compound, space group, functional, incompressibility [GPa]
PrZn₂Ga₂ intermetallic, "I4/mmm, No. 139", DFT (r2SCAN), 83
AgIn₃Sb₂Te₂, "P4̄m2, No. 115", r²SCAN+rVV10, 45
Li₃SbO₄, "P2/c, No. 13", r²SCAN+rVV10, 101
Zn3BeTe4, I-42m, r²SCAN+rVV10, 54